Calculations on Ir$_{7}$Ru [Fm$\bar{3}$m, No. 225] with GFN1-xTB (tight binding) yield a softest optical mode frequency at q = 0 (negative if unstable) of 87.10 cm-1.
With DFT-HSE06, we obtain for Cu$_{2}$PdSn$_{2}$ [P$\bar{6}$m2, No. 187] a calculated E$_{g}$ of 0.00 eV.
Calculations on Al$_{10}$MoNb [P312, No. 149] with PET-OMat-S (machine-learned potential) yield a softest optical mode frequency at q = 0 (negative if unstable) of 152.0 cm-1.
With DFT-PBEsol, we obtain for C$_{6}$Nb$_{5}$Ta [P$\bar{6}$, No. 174] a volume of 11.9 Å³/atom.
With r2SCAN+rVV10, we obtain for CaMnBrCl5 [P1] a heat of formation of -1.75 eV per atom.
Calculations on AuClCs$_{2}$ [Fm$\bar{3}$m, No. 225] with DFT-PBEsol yield a heat of formation of -1.07 eV per atom.
With DFT-HSE06, we obtain for AlSiZn$_{3}$ [P6$_{3}$mc, No. 186] (remark: doubtful: it includes the strain energy of another functional's geometry) a heat of formation of 0.19 eV per atom.
With DFT (LDA), we obtain for Li2CuPS4 [I-4] a volume of 17.7 Å³/atom.